{"formula": "amorphous multicomponent oxide with In, Ga and Zn cations in a mole ratio of 3:2:1", "case": "O atom (bonded to 1 In and 3 Ga; to 3 Ga without the defect; 2.56 Å from the defect) at interstitial H (charge +1; as a hydroxyl; nearest metals Ga at 2.4 Å, Ga at 2.6 Å, Ga at 2.6 Å, In at 2.6 Å and In at 2.9 Å)", "xc": "DFT (r2SCAN)", "remark": "not checked against measurements; a learned potential made the glass; without the cell's charged background, about 0.2 eV higher per unit of positive charge; with the core hole its sign may differ", "initial-state O 1s core-level binding energy shift relative to the O average in the defect-free film [eV]": 0.40, "change in the atom's initial-state O 1s binding energy on introducing the defect [eV]": 0.12}
{"formula": "amorphous multicomponent oxide with In, Ga and Zn cations in a mole ratio of 2:3:1", "case": "O atom (bonded to 3 In and 1 Ga; to 2 In and 1 Ga without the defect; 3.40 Å from the defect) at an O vacancy (charge +2; the missing O was bonded to 1 In and 2 Ga; nearest metals In at 2.0 Å, Ga at 2.3 Å, Ga at 2.5 Å, Ga at 3.5 Å and Ga at 3.7 Å)", "xc": "DFT (r2SCAN)", "remark": "not checked against measurements; a learned potential made the glass; includes a lasting rearrangement of the glass; without the cell's charged background, about 0.2 eV higher per unit of positive charge; with the core hole its sign may differ", "initial-state O 1s core-level binding energy shift relative to the O average in the defect-free film [eV]": 0.54, "change in the atom's initial-state O 1s binding energy on introducing the defect [eV]": 0.24}